monoclinic Ti₃CN₂ (space group P2₁/m), silicon incorporated on the carbon sublattice, 1 in 4 by r²SCAN → energy of substitution 4.78 eV
triclinic H₄CdCN₂OCl₂ (space group P-1), selenium incorporated on the chlorine sublattice (2-fold site), 1 in 8 by HSE06+D3(BJ) → energy of substitution 2.91 eV
tetragonal CrTiZrN₃ (space group I4mm), boron incorporated on the nitrogen sublattice (next to 4 Cr, 1 Ti and 1 Zr), 1 in 15 by r²SCAN (remark: doubtful: it includes the strain energy of another functional's geometry) → energy of substitution 2.26 eV
MgTiTa2O8 (space group C2), Al substituting for Ti, 1 in 4 by r2SCAN+D3(BJ) (remark: doubtful: it includes the strain energy of another functional's geometry) → energy of substitution 3.05 eV